Relaxed structures from a DFT study of Cl on O's site next to Nb on Zr's site in ZrO2 (P21/c); on the O site with 3 Zr at a mean 2.09 Å

They can include metastable forms, forms that only their symmetry keeps from distorting, and reference structures, such as a clean host or a free molecule. Many lattices were held, and may come from another functional. Learned potentials proposed many of the starting structures, and made any amorphous part.

A supercell with the defect (1 Cl, 1 Nb, 95 O and 47 Zr atoms, charge -1, net moment 1 μB), relaxed in HSE06:
144
Lattice="-4.2917 -10.4497 -5.2508 4.2917 -10.4497 5.2508 -11.1685 5.2249 5.2802" pbc="T T T"
Zr -3.396 -10.225 -3.732
O -4.973 -9.105 -2.725
O -4.508 -11.775 -2.483
O -4.5 -6.595 -2.511
O -2.636 -14.789 -1.81
O -7.812 -9.595 -1.78
O -2.625 -9.559 -1.832
O -2.672 -4.437 -1.804
Zr -6.068 -10.659 -1.518
Zr -6.045 -5.436 -1.529
Zr -3.827 -13.264 -1.101
Zr -8.973 -8.053 -1.084
Zr -3.812 -8.062 -1.094
O -2.129 -17.438 -0.815
O -7.246 -12.179 -0.815
O -2.094 -12.173 -0.794
O -7.239 -6.957 -0.807
O -2.08 -6.985 -0.791
O -12.388 -6.936 -0.779
O -0.178 -19.636 -0.071
O -5.386 -14.378 -0.115
O -0.238 -14.402 -0.131
O -10.533 -9.184 -0.097
O -5.378 -9.179 -0.107
O -0.221 -9.213 -0.122
O -10.52 -3.956 -0.101
O -5.387 -3.958 -0.113
O -0.233 -4.005 -0.098
O -4.928 -11.706 0.136
O -10.062 -6.494 0.148
O -4.919 -6.494 0.11
O -3.075 -13.913 0.819
O -8.21 -8.717 0.822
O -3.048 -8.729 0.812
O -13.313 -3.533 0.815
O -8.205 -3.491 0.823
O -3.094 -3.475 0.85
Zr -1.349 -18.084 1.117
Zr -1.341 -12.859 1.105
Zr -6.502 -12.838 1.104
Zr -11.654 -7.618 1.105
Zr -6.49 -7.617 1.099
Zr -1.343 -7.61 1.112
Zr -11.642 -2.398 1.122
Zr -6.482 -2.377 1.109
Zr -1.354 -2.379 1.08
Zr 0.909 -15.472 1.52
Zr 0.907 -10.304 1.455
Zr -9.404 -10.229 1.543
Zr -4.243 -10.23 1.545
Zr -9.398 -5.003 1.546
Zr -4.278 -5 1.517
Zr 0.912 -4.981 1.519
Zr -4.255 0.259 1.539
Zr -4.238 -15.416 1.572
O -2.492 -16.483 1.807
O -7.678 -11.327 1.837
O -2.507 -11.322 1.835
O -7.679 -6.109 1.836
O -2.542 -6.092 1.814
O -7.691 -0.893 1.848
O -2.521 -0.824 1.785
O -12.83 -6.118 1.858
O -5.79 -14.294 2.528
O -0.653 -14.341 2.497
O -10.969 -9.121 2.53
O -5.801 -9.096 2.516
O -0.565 -9.074 2.516
O -10.963 -3.893 2.531
O -5.834 -3.871 2.518
O -0.669 -3.855 2.511
O -5.843 1.357 2.537
O -0.197 -11.82 2.717
O -5.35 -6.566 2.722
O -5.333 -17.008 2.775
O -10.51 -11.794 2.774
O -5.349 -11.772 2.771
O -10.507 -6.582 2.768
O -0.252 -6.506 2.772
O -10.508 -1.371 2.787
O -5.365 -1.326 2.758
O -8.61 -14.766 3.423
O -8.634 -9.562 3.438
O -3.461 -9.552 3.432
O -3.529 -4.332 3.429
O -8.661 0.866 3.438
O -3.477 -14.772 3.453
O -8.652 -4.348 3.468
Zr -6.922 -15.892 3.742
Zr -12.078 -10.676 3.748
Zr -6.925 -10.682 3.747
Zr -1.746 -10.662 3.731
Zr -12.082 -5.454 3.726
Zr -6.919 -5.449 3.736
Zr -1.83 -5.375 3.723
Zr -6.954 -0.214 3.747
Zr -12.072 -0.23 3.758
Cl 1.563 -9.922 3.95
Zr -4.673 -8.044 4.149
Zr -9.844 -13.323 4.189
Zr -4.675 -13.265 4.18
Zr 0.536 -13.293 4.161
Zr -9.824 -8.075 4.167
Zr -9.835 -2.84 4.192
Zr -4.699 -2.811 4.173
Zr -9.892 2.43 4.165
Zr 0.321 -7.83 4.26
O 2.309 -12.408 4.411
O -2.944 -6.95 4.443
O -8.118 -12.165 4.48
O -2.955 -12.152 4.462
O -8.126 -6.953 4.47
O -8.125 -1.742 4.5
O -6.234 -9.185 5.136
O -6.261 -3.95 5.149
O -1.137 -9.136 5.154
O -5.784 -6.484 5.296
O -10.969 -11.715 5.391
O -5.784 -11.72 5.399
O -0.641 -11.694 5.377
O -10.924 -6.507 5.388
O -0.674 -6.429 5.403
O -10.934 -1.3 5.428
O -5.793 -1.269 5.397
O -10.827 3.892 5.477
O -3.905 -3.477 6.035
O -9.073 -8.74 6.076
O -3.934 -8.701 6.067
O -9.046 1.695 6.076
O 1.1 -8.52 6.237
O -9.078 -3.535 6.155
Zr -7.318 -7.642 6.356
Zr -2.243 -7.603 6.397
Zr -7.345 -2.404 6.4
Zr -5.113 -10.22 6.812
Zr -5.129 -5.003 6.799
O -8.552 -11.365 7.105
O -8.462 -6.123 7.119
O -3.309 -6.029 7.052
O -8.554 -0.902 7.121
O -6.726 -9.173 7.765
O -5.866 -6.683 7.805
O -6.672 -3.871 7.801
Nb -7.448 -5.679 8.926
